Formula, Symmetry, System, Functional, Remark, Result
Cd2MnS3, #186, -, r2SCAN, not the ground state, electron band mass 0.16 m₀
InNbCu4, #216, -, vdW-DF2, "doubtful: a missing or small moment may come from starting with too little spin, or none", magnetic moment per atom 0.00 Bohr magnetons per atom
Zr2TiPd2In3, Amm2, -, v2-sregTM, -, magnetic moment per atom 0.01 Bohr magnetons per atom
ZrSnS2Te2, #156, -1.5% [11-20] uniaxial strain, LDA, -, "DOS near E_F (about ±0.2 eV) 0.247 states/eV per atom; strain energy 1.469 meV atom⁻¹; σ (uniaxial, tension positive) -1.096 GPa"
Sr5LaMg2Ag4, #139, -, r2SCAN, -, lowest zone-centre optic mode frequency (negative when imaginary) 43.88 cm⁻¹
PbHg3ZnS5, #160, -, PBEsol, without LO-TO splitting, ω_max(Γ) 317 cm⁻¹
YFe2Al2C, P4/mmm, -, PET-OMat-S (machine-learned potential), -, V/N 13.8 A^3/atom
Sr3NF3, Pm-3m, -, PBEsol, -, bulk modulus B 65 GPa